Crystal; Space group; Method; Result
TiMn₂AlC₂; P6₃/mmc; r²SCAN; "average volume of titanium atoms by Bader partitioning 7.8 Å^3; average volume of manganese atoms by Bader partitioning 11.2 Å^3; average volume of aluminum atoms by Bader partitioning 14.5 Å^3; average volume of carbon atoms by Bader partitioning 10.4 Å^3"
AgGa₇; Fm-3m; r²SCAN; "average volume of silver atoms by Bader partitioning 18.7 Å^3; average volume of gallium atoms by Bader partitioning 17.4 Å^3"